First-principles data

A lanthanum–vacancy defect pair (La_Al–V_O) in α-aluminium oxide (charge -1, spin 1/2, about C1 symmetry, nucleus: O with 4 Al at 1.85 to 1.97 Å, 3.62 Å from the atom with the most spin) was studied in HSE06, where its isotropic ¹⁷O hyperfine coupling a equals -47.6 MHz, its axial ¹⁷O hyperfine coupling b (A∥ = a + 2b) equals -3.76 MHz, its quadrupole coupling eQVzz/h of ¹⁷O equals 1.99 MHz, its field-gradient asymmetry η equals 0.66, its net spin on the atom (in its Voronoi cell) equals 0.036 electrons and its net s spin on the atom (in its PAW sphere) equals 0.005 electrons.
Pd on Hf's site in monoclinic HfO2 in P21/c (charge -3, spin 1/2, about C1 symmetry, nucleus: O with 3 Hf at 2.05 to 2.17 Å and 1 Pd at 2.12 Å, 2.12 Å from the atom with the most spin) was studied in DD-PBE0 on HSE06 geometries, where its isotropic ¹⁷O hyperfine coupling a equals -34.2 MHz, its axial ¹⁷O hyperfine coupling b (A∥ = a + 2b) equals -5.98 MHz, its quadrupole coupling eQVzz/h of ¹⁷O equals -0.90 MHz and its net spin on the atom (in its Voronoi cell) equals 0.036 electrons.